{"formula": "iridium interstitial in amorphous Hf2Si2O5N2", "case": "charge state q = +1, arithmetic mean over cells", "xc": "DFT-r2SCAN", "remark": "a learned potential made the glass", "Q_Bader(Ir) at the initial minimum of the migration path [e]": 0.43, "total magnetisation at the starting point of the migration path [μ_B]": 0.0, "d_min(Ir–X), X = any atom, migration initial state [Å]": 2.05, "glass strain energy at the initial minimum of the migration path [eV]": 2.12}
{"formula": "hydroxylated (0001) surface of α-Al2O3 with a bridging OH density of 15.3 nm⁻²", "case": "Ir atom (in a molecule with no bond to the surface; bonded to 6 O) of intact adsorbed Ir(acac)3, coverage 0.73 × 10¹⁴ cm⁻²", "xc": "r2SCAN on r2SCAN+rVV10 geometries", "ground-state q_Bader(Ir) [e]": 1.57, "Bader charge of Ir with the core hole (hole charge included) [e]": 1.53, "Bader electrons gained by the adsorbate upon core-hole creation (overestimates the charge transfer)": 0.05}
{"formula": "NiSi", "sg": "Pnma", "case": "added Ir atom, having taken the site of one Ni, which it pushed off", "xc": "DFT-r2SCAN", "q_Bader(Ir) [e]": -2.06, "local magnetic moment on Ir [μ_B]": 0, "relaxation volume ΔV_rel [Å³]": 19.3, "shortest iridium-silicon distance [Å]": 2.33, "shortest iridium-nickel distance [Å]": 2.64}
{"formula": "0.25 ML O(fcc)/Ir(111)-(2×2)", "case": "surface Ir atom (bonded to 9 Ir, and to N of the adsorbate; 1.2 Å below the adsorbate-free surface's top heavy atom) beside intact adsorbed MeNH2, coverage 0.98 × 10¹⁴ cm⁻²", "xc": "r2SCAN on r2SCAN+rVV10 geometries", "ground-state q_Bader(Ir) [e]": 0.12, "Bader charge of Ir with the core hole (hole charge included) [e]": -0.04}